DFT results

* YCoB4 (Cmcm): r²SCAN bulk modulus 220 GPa
* TiPtBe (Pnma): r²SCAN bulk modulus 169 GPa
* orthorhombic Al2 La1 Pd1 (No. 63): r²SCAN bulk modulus 81 GPa
* Rb2GeTe5 (I4/mcm): r²SCAN+rVV10 bulk modulus 20 GPa
* V6SnSi (Pm-3): PBE bulk modulus 175 GPa
* monoclinic Au1 Bi1 Ca2 (No. 11): r²SCAN+rVV10 bulk modulus 46 GPa
* trigonal Co1 Ni1 Se2 (No. 164): PBE bulk modulus 124 GPa
* monoclinic Al1 Cr2 Si3 (No. 5), no spin: r²SCAN bulk modulus 195 GPa
* Cu2GeO4 (I-42m): r²SCAN bulk modulus 104 GPa
* Nb2VCoP2 (Pmc21): r²SCAN bulk modulus 235 GPa
* cubic Al4 Mg1 Mo1 (No. 216): r²SCAN bulk modulus 119 GPa
* Au2PbP2 (Cmcm): r²SCAN+rVV10 bulk modulus 98 GPa
* trigonal Al1 Mo1 Si1 (No. 151): r²SCAN bulk modulus 190 GPa
* half-Heusler LiBeAs: r²SCAN+rVV10 bulk modulus 70 GPa
* triclinic Al2 Be1 O6 Ti1 (No. 2): r²SCAN bulk modulus 227 GPa
* CoPt2O3 (C2): r²SCAN+U bulk modulus 212 GPa
* cubic Ba1 Cu1 P1 (No. 198): r²SCAN+rVV10 bulk modulus 60 GPa
* diamond cubic silicon: r²SCAN+rVV10 bulk modulus 98 GPa [measured: bulk modulus = 99 GPa (diamond)]
* monoclinic As2 Ge1 Sr2 (No. 14): r²SCAN+rVV10 bulk modulus 44 GPa
* orthorhombic Al1 Ba1 N5 Pa2 (No. 71): r²SCAN bulk modulus 180 GPa
* orthorhombic lithium superoxide (No. 18), no spin: r²SCAN+rVV10 bulk modulus 67 GPa
* rhombohedral Ca3 Gd2 N10 Nb5 (No. 166): r²SCAN bulk modulus 214 GPa
* triclinic Mg1 Mo3 S4 (No. 2): r²SCAN bulk modulus 93 GPa
* hexagonal B4 Gd1 Nb1 (No. 191): r²SCAN bulk modulus 220 GPa